Formula; Space group; Method; Remark; Dissociative adsorption barrier of gas-phase H₂ (MLIP, on MLIP-relaxed structures) [eV]; Dissociation barrier of adsorbed H₂ (MLIP, on MLIP-relaxed structures) [eV]; Transition-state energy for H₂ dissociation (MLIP energies and geometries) [eV]; H₂ dissociation final-state energy E_FS (adjacent fragments, ML potential energies and geometries) [eV]
NbSc₁₅Bi₁₂Ca₁₆S₂₀(01-18) surface; R3m; PET-MAD, on structures that it relaxed and DFT didn't; on the Ca3Bi2Sc2S4 side of (01−18), next to Bi and Sc; 1.45; 1.67; 1.45; 1.27
IrCoN₄I₃(0 1 0) surface; Cmmm; PET-MAD, on structures that it relaxed and DFT didn't; on (010), next to Co; 0.67; 0.73; 0.67; 0.42